| Compound | Space group | Theory | Result |
|---|---|---|---|
| TiPd2Zn | Pmmn | DFT-r2SCAN | computed E_g 0.00 eV |
| CrPSe2S2 | C2/m, #12 | r2SCAN+rVV10 | stiffness matrix element C44 2.0 GPa; stiffness matrix element C55 17.8 GPa; stiffness matrix element C66 47.1 GPa; stiffness matrix element C15 2.5 GPa; stiffness matrix element C25 5.4 GPa; stiffness matrix element C35 -2.6 GPa |
| Mg2Ag3Ga2 | Immm, #71 | DFT-r2SCAN | real relative permittivity (n² − k²) at 633 nm -18; optical dielectric constant (imaginary part, 633 nm) 18 |
| Ni2Be4Si | P6_3mc, #186 | DFT-r2SCAN | absorption cross section per unit volume of a small sphere in water from 400 to 700 nm 12 μm²/μm³; absorption cross section per unit volume of a small sphere in water from 700 to 1350 nm 3.1 μm²/μm³ |